compound	symmetry	functional	result
LaMgNiAl	Cmc21	r²SCAN	nearest neighbours (La–Ni) 2.60 Å; nearest neighbours (Mg–Ni) 2.60 Å; nearest neighbours (Ni–Al) 2.61 Å
Al(IO$_{3}$)$_{3}$	P6$_{3}$, #173	r²SCAN	nearest neighbours (I–O) 1.79 Å; nearest neighbours (Al–O) 1.90 Å
Ta$_{6}$NiRh	Pm-3, #200	r²SCAN	nearest neighbours (Ta–Ta) 2.55 Å; nearest neighbours (Ta–Ni) 2.85 Å; nearest neighbours (Ta–Rh) 2.85 Å
C$_{10}$H$_{14}$N$_{3}$O$_{8}$P	P-1, #2	r2SCAN+rVV10	nearest neighbours (H–O) 0.98 Å; nearest neighbours (C–H) 1.08 Å; nearest neighbours (O–N) 1.23 Å; nearest neighbours (C–O) 1.24 Å; nearest neighbours (C–C) 1.37 Å; nearest neighbours (C–P) 1.78 Å